compound; measured; functional; aggregate shear modulus [GPa]; polycrystalline Young's modulus E [GPa]; effective isotropic Poisson ratio; elastic stiffness c11 [GPa]; elastic stiffness c12 [GPa]; elastic stiffness c13 [GPa]
B1 KCl; shear modulus = 9.46 GPa (rock salt, 298 K, Hill average from single-crystal elastic constants, ultrasonic pulse), Young's modulus = 24 GPa (298 K, forged single crystal), Poisson's ratio = 0.278 (NaCl structure, polycrystal, 298 K, Voigt-Reuss-Hill average of single-crystal constants, from single-crystal elastic constants), C11 = 40.5 GPa (sylvite, single crystal, 298 K), C12 = 6.9 GPa (cubic, single crystal, 298 K, adiabatic); vdW-DF2; 10.5; 26.8; 0.272; 47.6; 5.6; 5.6